As measured, TlNiF3 (6H, P63/mmc) has a saturation moment per atom of 0.084 μB (77 K). With DFT-PBEsol, we obtain for cubic perovskite TlNiF3 a magnetization M of 0.00 μB/atom. With DFT (r2SCAN), we obtain for Fe3C2 (No. 63) a magnetization M of 0.81 μB/atom. With DFT (LDA), we obtain for CoCuAl2 (No. 123) (same cell size and shape as RuCuAl2) a magnetization M of 0.10 μB/atom. With OFR2, we obtain for MnCu4Hg5 (P4/mmm) (-1.2% biaxial strain in the (001) plane) a magnetization M of 0.40 μB/atom. Calculations on BiGa2FeO6 (R3) with TASK (remark: not the ground state) yield a magnetization M of 0.50 μB/atom. With TPSS, we obtain for ScTa4Fe5 (No. 123) a magnetization M of 0.30 μB/atom. With OFR2, we obtain for CuMn2Se4 (No. 227) (up-up-down-down spin configuration) a magnetization M of 0.00 μB/atom. Calculations on Nb2CoAl4 (No. 8) (FM spin arrangement) with r2SCAN+rVV10 yield a magnetization M of 0.22 μB/atom. With DFT (LDA), we obtain for beta-MnO2 (P42/mnm) (+1.5% biaxial strain in the (001) plane) a magnetization M of 0.00 μB/atom. Calculations on Zr2VS4Te2 (No. 8) with HSE03 yield a magnetization M of 0.19 μB/atom. Calculations on Fe3Co6Ni2Pd4 (No. 8) (ordering with Cm symmetry, 33% of pairs unlike) with hybrid DFT (HSE06) yield a magnetization M of 1.61 μB/atom. With DFT (LDA), we obtain for YLuTi2O6 (No. 164) a magnetization M of 0.00 μB/atom. With HSE12s, we obtain for EuMg5 (No. 216) a magnetization M of 1.19 μB/atom. Calculations on CaCo2As2 (No. 139) with DFT (r2SCAN) yield a magnetization M of 0.33 μB/atom. With DFT-PBEsol, we obtain for Fe5CoNi6 (No. 71) (same cell size and shape as Fe5CoPt6) a magnetization M of 1.69 μB/atom. With DFT (r2SCAN), we obtain for Mn2Ag (I4/mmm) (remark: not the ground state) a magnetization M of 2.55 μB/atom. Calculations on FeCo4Pt8 (No. 12) (P = 8 GPa) with hybrid DFT (HSE06) yield a magnetization M of 1.14 μB/atom. With hybrid DFT (HSE06), we obtain for V2CrTe6 (No. 12) a magnetization M of 0.57 μB/atom. Calculations on NiTaF6 (No. 139) with hybrid DFT (HSE06) yield a magnetization M of 0.12 μB/atom. Calculations on Fe4IrCd5 (No. 123) with MS-B86bl yield a magnetization M of 1.09 μB/atom. In the lab, unstrained Co0.6Ni0.4 (alloy, Fm-3m) shows a saturation moment per atom of 1.33 μB. With hybrid DFT (HSE06), we obtain for Co3Ni2 (No. 123) (under biaxial strain of +0.75% in the (110) plane) a magnetization M of 1.41 μB/atom. With LDA+U, we obtain for MnGeBr4 (No. 12) a magnetization M of 0.83 μB/atom. With hybrid DFT (HSE06), we obtain for Pt3PdFe4 (P4mm) a magnetization M of 1.82 μB/atom. Measurements on unstrained FeCo2Si (full Heusler, Fm-3m) find a saturation moment per atom of 1.48 μB. With DFT-PBEsol, we obtain for FeCo2Si (No. 123) (same cell size and shape as FeCo2Ga) a magnetization M of 1.32 μB/atom. With DFT (r2SCAN), we obtain for TiWAl10 (No. 149) a magnetization M of 0.10 μB/atom. Calculations on Pd2FeCo (No. 44) (same cell size and shape as Mn2FeCo) with hybrid DFT (HSE06) yield a magnetization M of 1.45 μB/atom. With DFT-PBEsol, we obtain for BaCo4InO7 (No. 216) a magnetization M of 1.00 μB/atom. Calculations on TiTcNiAl (No. 216) (same cell size and shape as TiTcPtAl) with MS2 yield a magnetization M of 0.00 μB/atom. Calculations on HfFe2B2 (I4/mmm) with DFT (LDA) yield a magnetization M of 0.00 μB/atom. With N12, we obtain for InSnCrCl6 (P3) a magnetization M of 0.33 μB/atom. Calculations on ZnCoSe2 (No. 115) with r2SCAN+rVV10 yield a magnetization M of 0.00 μB/atom. With r2SCAN-L, we obtain for ReTe2Cl12 (No. 2) (uniaxial [001] strain of +1.2%) a magnetization M of 0.20 μB/atom.